Formula; Space group; System; Theory; Remark; Result
cleavage of SiH₂I₂* into SiH₂I* and I* on NiSi(111) with Ni/Si termination and 5.2 preadsorbed I per nm²; -; slab area 1.16 × 10⁻¹⁴ cm² per cell; harmonic transition-state theory on optB88-vdW//rev-vdW-DF2; "the same calculation in rev-vdW-DF2 missed its lab check on clean surfaces' barriers; the layer rearranges into a higher form than its reference, and a lower one may exist; an adsorbed state may be short-lived; the surface itself rearranges"; base-10 logarithm of the per-site reverse rate constant in s⁻¹ at 300 °C and unit coverages 2.0
amorphous 1:1:4 indium-gallium-zinc oxide; -; "O atom (bonded to 3 Zn; 3.73 Å from the defect) at an O vacancy with one H 2.9 Å away (charge -1; as H on metal; the missing O was bonded to 4 Zn; the metals nearest to the vacant site are Zn at 1.1 Å, Zn at 1.6 Å, Zn at 2.2 Å, Zn at 3.2 Å and Zn at 3.3 Å)"; r²SCAN; "such values missed their lab check; a learned potential made the glass; metals trap two of the electrons, and in HSE06 such forms are almost never as stable as charge +1; includes a lasting rearrangement of the glass"; "electric quadrupole coupling constant C_Q of the O-17 nucleus 4.19 MHz; EFG asymmetry parameter η 0.34"
the aqueous cleavage of the Hf-O bond of Hf(OH)3-OHf(OH)3 (a cluster model of HfO2) by oxalic acid; -; 3 further explicit waters, etchant at 1 mol/L, a path on which the metal first binds the new group; ωB97M-V/SMD//B3LYP-D4; "this method missed its lab check; includes the metal's uptake of water; the metal may hold too few waters; forms with a further bridge, which can be much lower, were left out"; "G(first intermediate) − G(separated reactants) at 25 °C (intermediate with the bond intact and a new non-water group on the metal) -156.9 kJ mol⁻¹; Gibbs free energy of TS2 (Hf–O bond formation) relative to the separated reactants at 25 °C -132.7 kJ mol⁻¹; relative Gibbs energy ΔG of INT2 (bond uncleaved, incoming non-water group bound to the metal, 25 °C, separated reactants as zero) -184.8 kJ mol⁻¹; ΔG‡ for Hf-O bond cleavage via TS3 measured from the separated reactants at 25 °C -133.0 kJ mol⁻¹; ΔG(separated reactants → product complex) at 25 °C -168.7 kJ mol⁻¹"
freestanding MoSe₂ monolayer with adsorbed NH₂; -; adsorbed without dissociation, 0.66/nm²; r2SCAN+rVV10; -; "smallest interatomic distance between non-bonded adsorbate N and surface Se atoms 2.79 Å; largest change in d(N–H) from the free to the adsorbed molecule 0.001 Å"
niobium; #229; freestanding 1.17-nm-thick (110)-oriented thin film, thickness: 5 atomic layers, top-side adsorbate: ordered H at 6.4 atoms/nm², temperature: 300 K, transport direction: [001]; r²SCAN; not checked against measurements; "G_ball/W (ΔE_F = -0.2 eV) 24.2 G₀/nm; G_ball/W (ΔE_F = -0.1 eV) 22.7 G₀/nm; G_ball/W (ΔE_F = +0.1 eV) 21.3 G₀/nm; G_ball/W (ΔE_F = +0.2 eV) 20.5 G₀/nm"
polar orthorhombic Hf₀.₅Zr₀.₅O₂ (space group 29) with cation-site Sr at 3.12% and compensating O vacancies on 1.56% of the O sublattice; -; on a (111) polar-phase template at +3% epitaxial strain, in its own energetically favored orientation, one Zr₁₆Hf₁₅SrO₆₃ quasirandom configuration; r2SCAN+rVV10; not checked against measurements; energy relative to the polar orthorhombic Pca2_1 film 0.0 meV per formula unit
(001) slab in vacuum with 6 cation layers cleaved from bulk θ-Al₂O₃ (space group C2/m); -; 11.8 × 2.9 × 5.6 Å cell setting, -2% equibiaxial strain, adsorbate-free; r2SCAN+rVV10; not checked against measurements; "surface stress σ_s parallel to the 2.85 Å side of the cell (+ tensile, − compressive) -0.73 N/m; surface stress f_⊥ (perpendicular to the 2.85 Å cell edge, positive for tension) 3.51 N/m"
monolayer ZrS2 on a polar monolayer of CuInP2Se6; -; √3×√3 on 1×1 cells, rotated by 30°, the polar layer strained to fit, as the polar layer's dipole switches from away from ZrS2 to toward it; HSE06-D3(BJ) on r2SCAN+rVV10 geometries; not checked against measurements; change in the electric potential rise from the lower to the upper vacuum region 0.707 V
N vacancy with added H and F near the interface of Al2O3 on GaN(0001); -; 1.5 Å deep in GaN, interface 1, Ga-face (0001) GaN/Al₂O₃; HSE; one site in one model; "total spin magnetisation in charge state -2 1 μB; maximum on-site spin moment from Hirshfeld partitioning, on Ga, charge state -2 0.17 μB"
GaN(0001) with 0.75 ML Cl (three per four top-layer Ga atoms); -; one impact of a neutral 35 eV Ar atom, impinging along the normal 0.1 Å from the top atom (Cl), path 0.13 Å from Cl raised 2.1 Å above the top and 0.40 Å from Ga at the top, 0 K substrate, depth positive below the host's top atom, negative above; r2SCAN molecular dynamics; one trajectory, not a mean; potential energy change ΔV at 537.4 fs along the trajectory 11.05 eV
amorphous SiO₂ on an amorphous InGaZnO₄ substrate; -; "interstitial H (charge +1; 2.5 Å into the amorphous InGaZnO4 from the interface; nearest its centre are H at 0.0 Å, O at 1.0 Å and O at 1.7 Å) in a stack"; PBEsol on HSE06 geometries; "atoms' shifts narrowly missed their lab check; one small model of the interface"; "Ga 2p ΔBE due to the defect (initial state, single atom, r = 3.3 Å from the defect centre) 0.09 eV; O 1s ΔBE due to the defect (initial state, single atom, r = 3.4 Å from the defect centre) 0.13 eV; Ga 2p ΔBE due to the defect (initial state, single atom, r = 3.5 Å from the defect centre) 0.15 eV; O 1s ΔBE due to the defect (initial state, single atom, r = 3.5 Å from the defect centre) 0.16 eV"
3C-SiC; F-43m; Ir on Si's site, 3C polytype, charge 0, spin 1/2, about Cs symmetry, nucleus: C with 4 Si at 1.88 to 1.89 Å, 4.77 Å from the atom with the most spin, mean of 2 alike, the 2nd highest in isotropic coupling's size of 4 such; HSE; probably depends on the cell's size; "principal ¹³C hyperfine coupling constant of smallest magnitude 13.2 MHz; ¹³C hyperfine tensor eigenvalue with the second-largest absolute value 13.3 MHz; principal ¹³C hyperfine coupling constant of largest magnitude 15.9 MHz; core-polarization contribution to the ¹³C isotropic hyperfine coupling constant -0.53 MHz"
SrF2(111); -; reaction Sr(NH2)* + F* + NH3(g) → Sr(NH2)2* + HF(g) at a top Sr atom (originally bonded to 7 F), 1.29 nm² cell; ωB97M-V//r2SCAN+rVV10; not checked against measurements; ΔE_uptake of the ligand 1.97 eV
GaF₃···Si₂Cl₆ precursor complex on the gas-phase silylation pathway to Ga(SiCl₃)F₂ + SiCl₃F; -; S = 0; ωB97X-D3(BJ); -; "r(Ga–F) of the scissile bond 1.77 Å; Ga-F Mayer bond order (bond broken by the reaction) 0.86; interatomic distance for the Si–Si bond that undergoes cleavage 2.33 Å; Mayer BO for the Si-Si bond that undergoes cleavage 0.89; gallium–silicon distance for the bond that the reaction forms 3.48 Å; Ga-Si Mayer bond order (bond formed by the reaction) 0.00"
single Co impurity atom in glassy SiOₓ with x = 1.75; -; q = +3, average of the lowest-energy sites of the cells; r²SCAN; "this method missed its lab check; the glass is a bond-switching model; charge or spin leaves the guest in some cells"; nearest-neighbor distance of Co 1.99 Å
gas-phase reaction between Zn(C₂H₅)₂ and atomic Cl yielding Zn(CH₃CH)(C₂H₅) and HCl by abstraction; -; -; PBE0-D3(BJ)//ωB97X-D3(BJ); -; Δ_rH(298 K) -39.5 kJ mol⁻¹
amorphous InGaO_x (In/Ga = 2/1); -; "In atom (bonded to 5 O; 3.61 Å from the defect) at an O vacancy holding one H (charge -1; as H on metal; the missing O was bonded to 2 In and 1 Ga; nearest metals Ga at 1.9 Å, In at 2.2 Å, In at 2.3 Å, In at 3.0 Å and In at 3.6 Å)"; HSE06 on r2SCAN geometries; "such values missed their lab check, which had only other elements; a learned potential made the glass; it may ionize in a larger cell; metals trap two of the electrons, and in HSE06 such forms are almost never as stable as charge +1; includes a lasting rearrangement of the glass"; QCC C_Q for In-115 -167 MHz
interstitial C at the metastable form of the coincidence interface of NiAl(110) with N-terminated wurtzite AlN(000-1); -; one solute atom per 0.93 nm², matched at 8:11 surface cells, rotated by 12.4°, AlN strained by 3.7% and -2.7%; GGA-PBEsol; "the same calculation in r2SCAN missed its lab check; an idealized interface, with no sites tried inside the AlN; the clean interface may be only metastable; the fracture surfaces are metastable; the conductor would break within itself first"; solute-induced change in the work of separation per solute atom in the Rice-Wang model, solute on the NiAl side after fracture (negative = embrittling) -0.48 eV
a 6-atom Au cluster on bare InP(110); -; lowest form found, unreacted with the surface; r2SCAN+rVV10; "this method missed its lab check; may include a change of the surface itself; rests on an intact structure that is metastable against reacting with the surface; the flat form isn't level"; detachment energy of one atom to an isolated adatom 0.89 eV
amorphous GaZnO_x (Ga/Zn = 1/1); -; "Zn atom (neighbours O at 1.91, 1.98, 2.00 and 2.04 Å; nearest metal Ga at 3.11 Å; 2.27 Å from the defect) at interstitial H (charge +1; as a hydroxyl; nearest metals Zn at 2.3 Å, Ga at 2.3 Å, Zn at 2.4 Å, Ga at 2.6 Å and Ga at 2.6 Å)"; HSE06 ΔSCF on r2SCAN geometries; "not checked against measurements; a learned potential made the glass; without the cell's charged background, about 0.2 eV higher per unit of positive charge"; zinc 2p core-level binding energy minus its mean value in the film without defects 0.12 eV
H at a regular Si–Si bond near the interface of SiO₂ on relaxed (unstrained) Si₀.₂₅Ge₀.₇₅(001); -; 0.7 Å from interface 2 on the Si₀.₂₅Ge₀.₇₅ side; HSE; "one site in one model; shallow levels aren't counted; the passivant doesn't stay bonded at the defect; the defect moves or rebonds away from this site; its rebonding leaves an atom further out short of a bond"; "thermodynamically stable charge state for E_F at the Si₀.₂₅Ge₀.₇₅ valence band maximum 1 e; lowest-energy charge state with the Fermi level at the Si₀.₂₅Ge₀.₇₅ CBM -1 e"
initially bare Ge(100), with buckled dimers (p(2×2)), then modified (added O: 0.8 per nm²); -; recoil ejection of GeO from the surface, kick along the outward normal to the group GeO as a whole with ligands that it shared with its neighbours, which has 2 Ge-Ge and 1 O-Ge bonds to the surface and whose Ge lies 0.07 Å below the highest atom, 1.28 nm² cell at 0 K, one trajectory after a recoil of 5.461 eV; r2SCAN molecular dynamics; -; "potential energy change ΔV at 15.89 fs along the trajectory 1.02 eV; potential energy change ΔV at 36.34 fs along the trajectory 2.06 eV; potential energy change ΔV at 63.34 fs along the trajectory 2.71 eV; potential energy change ΔV at 90.34 fs along the trajectory 3.00 eV; potential energy change ΔV at 117.34 fs along the trajectory 3.48 eV; potential energy change ΔV at 156.34 fs along the trajectory 3.69 eV"
indium and lanthanum co-doped AlN, hexagonal BN-like polymorph with planarity enforced, 16.7% and 16.7% of cation sites respectively; -; cell and ions relaxed to zero stress, single Al₃₂In₈La₈N₄₈ SQS cell; r2SCAN+rVV10; -; "effective coordination number around N 3.3; average bond length l_av of N 1.970 Å"
reaction Al(CH3CH(CH2)CH3)3Cl* + Cu* → Al(CH3CH(CH2)CH3)2Cl* + Cu(CH3CH(CH2)CH3)* on Al/Cu-terminated η2-CuAl(001) (axes b < c < a); -; -; RPBE//rev-vdW-DF2; this method puts whole depositions too far uphill; surface reaction energy ΔE, each adsorbate in its own cell -0.64 eV